1. hexagonal Re4Hf9Si (P6_3/mmc), hydrogen interstitial (H_i): r2SCAN binding energy E_b of one inserted H atom 0.48 eV, change in cell volume induced by one extra hydrogen atom 2.3 Å³, net spin moment change of the simulation cell after inserting one hydrogen atom 0.00 μB